Calculated properties

bare Pd(111), reaction N2H4 → NH2* + NH2* (dissociative adsorption), 1.05 nm² cell
functional: transition-state theory on r²SCAN+rVV10
remark: this method missed its lab check on barriers; r2SCAN+rVV10's magnetism here may be an artefact
log10 of the rate constant of crossing the barrier in s⁻¹ (from the adsorbed state, 100 °C): 1.8
log10 of the rate constant of crossing the barrier in s⁻¹ (from the adsorbed state, 200 °C): 4.1
log10 of the rate constant of crossing the barrier in s⁻¹ (from the adsorbed state, 300 °C): 5.6
log10 of the rate constant of crossing the barrier in s⁻¹ (from the adsorbed state, 400 °C): 6.7